DFT results

monoclinic ZrO2 in P2_1/c, No. 14, substitutional Al on the Zr site neighboring H in an interstitial position, charge -1, spin 1/2, about C1 symmetry, nucleus: Zr with 7 O at 2.03 to 2.31 Å, 3.92 Å from the atom with the most spin by r2SCAN on HSE06 geometries (remark: hardly checked against measurements for such a metal; this charge is never the stable one; much of the isotropic part may be the PAW potential's error; the isotropic part is numerically unsure by about 3 MHz; the orbital term is left out, and may be large; the isotropic part lacks core polarization; in a test radical the isotropic part was over 25% off the all-electron value) → isotropic ⁹¹Zr hyperfine coupling a 6.84 MHz
HfZrO4 in Pc, Ta on Hf's site next to interstitial H, polar orthorhombic phase, Hf and Zr in alternate (001) planes, charge -1, spin 1/2, about C1 symmetry, nucleus: Zr with 7 O at 2.03 to 2.27 Å, 3.42 Å from the atom with the most spin by HSE06 (remark: hardly checked against measurements for such a metal; the isotropic part is numerically unsure by about 3 MHz; the isotropic part lacks core polarization) → isotropic ⁹¹Zr hyperfine coupling a -9.74 MHz